## Co₂YGe₂ (space group I4/mmm), under biaxial strain of -1.5% in the (001) plane
MACE-MPA-0 (machine-learned potential) results
energy relative to the unstrained cell: 4.128 meV/atom
mean in-plane stress, positive in tension: -2.775 GPa

## LaSeO₃F (space group P1̄), -4.5% uniaxial deformation along [001], cell otherwise fixed
r2SCAN meta-GGA results
energy relative to the unstrained cell: 17.49 meV/atom
uniaxial stress, positive in tension: -5.480 GPa

## γ-Mg₂GeO₄, -1.5% uniaxial deformation along [001]
rigid-ion Morse (force field) results
energy relative to the unstrained cell: 1.278 meV/atom
uniaxial stress, positive in tension: -2.620 GPa

## hexagonal BaBr₂, +1.5% uniaxial deformation along [11̄00]
DFT (PBEsol) results
energy relative to the unstrained cell: 0.712 meV/atom
uniaxial stress, positive in tension: 0.466 GPa